Simulation summary

(CH3)3CNH2* → CH3C(CH2)(CH3)NH2* + H* on Ru(0001) with 1.9 chd per nm², 1.59 nm² cell, chd: 1,3-cyclohexadiene
functional: harmonic transition-state theory on rev-vdW-DF2
remark: this method missed its lab check on clean surfaces' barriers; any barrier to entering the layer is left out; may be too fast, as any rise to the separated fragments isn't counted
log10 γ (reaction probability per gas-phase collision with the surface, no blocking by the layer, 300 °C): -0.4

dissociation of SiH3CH3* into SiH2CH3* and H* on the Si-terminated C54 TiSi2(111) surface precovered with 15.4 F atoms/nm², surface cell area 1.36 nm²
functional: harmonic transition-state theory on r²SCAN+rVV10//rev-vdW-DF2
remark: the same calculation in rev-vdW-DF2 missed its lab check on clean surfaces' barriers; the layer has a lower arrangement that the search missed; the surface itself rearranges; counts from the reactant's rearranged layer; the top may be too high, as its layer is in a higher form than the reactant's; may include a further rebuilding of the surface
log10 γ (reaction probability per gas-phase collision with the surface, no blocking by the layer, 300 °C): -20.7

WOF4* → WOF3* + F* on H-precovered, Si-terminated tetragonal WSi2(112) (7.2 H/nm²), surface cell area 1.24 nm²
functional: harmonic transition-state theory on rev-vdW-DF2
remark: this method missed its lab check on clean surfaces' barriers; the barrier may be too high, as the path starts above the reactants' lowest state; the layer rearranges into a higher form than its reference, and a lower one may exist; any barrier to entering the layer is left out; may be too fast, as any rise to the separated fragments isn't counted
log10 γ (reaction probability per gas-phase collision with the surface, no blocking by the layer, 300 °C): -5.8

N2O* → N2* + O* on Mo(110) already carrying 10.7 × 10¹⁴ CO/cm², surface cell area 1.12 nm²
functional: harmonic transition-state theory on rev-vdW-DF2
remark: this method missed its lab check on clean surfaces' barriers; the layer rearranges into a higher form than its reference, and a lower one may exist; any barrier to entering the layer is left out
log10 γ (reaction probability per gas-phase collision with the surface, no blocking by the layer, 300 °C): 0.0

reaction Ni(dmap)2* → Ni(dmap)* + dmap* on Ni/Si-terminated NiSi(111) precovered with 2.6 N(CH3)2 per nm², 1.54 nm² cell, dmap: 1-dimethylamino-2-propoxide
functional: harmonic transition-state theory on optB88-vdW//rev-vdW-DF2
remark: the same calculation in rev-vdW-DF2 missed its lab check on clean surfaces' barriers; the layer rearranges into a higher form than its reference, and a lower one may exist; any barrier to entering the layer is left out; may be too fast, as any rise to the separated fragments isn't counted
log10 γ (reaction probability per gas-phase collision with the surface, no blocking by the layer, 300 °C): 0.0

HI* dissociation into H* and I* on PF3-covered Rh(111) (PF3 coverage 3.0 nm⁻²), surface cell area 1.01 nm²
functional: harmonic transition-state theory on rev-vdW-DF2
remark: this method missed its lab check on clean surfaces' barriers; any barrier to entering the layer is left out; the saddle is mainly another motion than the bond's breaking
log10 γ (reaction probability per gas-phase collision with the surface, no blocking by the layer, 300 °C): 0.0

elementary step HCN* → CH* + N* on the Si termination of NbSi2(10-12) at 3.9 nm⁻² Cl precoverage, surface cell area 1.53 nm²
functional: harmonic transition-state theory on r²SCAN+rVV10//rev-vdW-DF2
remark: the same calculation in rev-vdW-DF2 missed its lab check on clean surfaces' barriers; the barrier may be far too high, as the path may not begin at the reactant's lowest pose; any barrier to entering the layer is left out
log10 γ (reaction probability per gas-phase collision with the surface, no blocking by the layer, 300 °C): 0.0

the reaction Ni(CH2CHCH2)(Cp)* → Ni(CH2CHCH)(Cp)* + H* on Ni-terminated δ-Ni2Si(100) (axes b < a < c) precovered with 22.9 Ni per nm², 1.05 nm² cell
functional: harmonic transition-state theory on RPBE//rev-vdW-DF2
remark: the barrier may be too high, as the path starts above the reactants' lowest state; the program warned about an electronic state; may be too fast, as any rise to the separated fragments isn't counted
log10 of the reactive sticking coefficient at 300 °C: 0.0